Simulation summary

With r2SCAN+rVV10, we obtain for triclinic Cu$_{3}$VS$_{3}$ in P1 (remark: the magnetic order is undecided) a largest atomic magnetic moment of 2.30 Bohr magnetons, a net magnetization of 0.00 T, a Fermi-level spin polarization magnitude of 0.00 % and an energy advantage of parallel spin alignment over the best alternative arrangement of -3 meV per magnetic atom.

With r²SCAN, we obtain for Cu3SiO3 in P1 a largest atomic magnetic moment of 0.60 Bohr magnetons, a net magnetization of 0.00 T and a Fermi-level spin polarization magnitude of 2 %.

With r²SCAN, we obtain for tetragonal LaYCo$_{2}$C$_{2}$ in P4$_{2}$/mcm a largest atomic magnetic moment of 1.29 Bohr magnetons, a net magnetization of 0.00 T, a Fermi-level spin polarization magnitude of 0.00 % and an energy advantage of parallel spin alignment over the best alternative arrangement of -84 meV per magnetic atom.

With r²SCAN, we obtain for monoclinic CaFeIn$_{3}$O$_{4}$ in C2/m (remark: the magnetic order is undecided) a largest atomic magnetic moment of 2.87 Bohr magnetons, a net magnetization of 0.24 T, a Fermi-level spin polarization magnitude of 17 % and an energy advantage of parallel spin alignment over the best alternative arrangement of 0.0 meV per magnetic atom.

Calculations on tetragonal SrLaMo in I4/mmm with r²SCAN yield a largest atomic magnetic moment of 0.15 Bohr magnetons, a net magnetization of 0.02 T and a Fermi-level spin polarization magnitude of 4 %.

Calculations on trigonal CrGe$_{4}$ in P$\bar{3}$m1 with r²SCAN yield a largest atomic magnetic moment of 2.71 Bohr magnetons, a net magnetization of 0.00 T and a Fermi-level spin polarization magnitude of 0.00 %.

Calculations on monoclinic KCr$_{3}$O$_{8}$ in P2$_{1}$/c with r2SCAN+U yield a largest atomic magnetic moment of 2.32 Bohr magnetons, a net magnetization of 0.00 T and an energy advantage of parallel spin alignment over the best alternative arrangement of -16 meV per magnetic atom.

Calculations on monoclinic ZrTcO$_{4}$ in P2/c with r²SCAN yield a largest atomic magnetic moment of 1.68 Bohr magnetons, a net magnetization of 0.00 T and an energy advantage of parallel spin alignment over the best alternative arrangement of -36 meV per magnetic atom.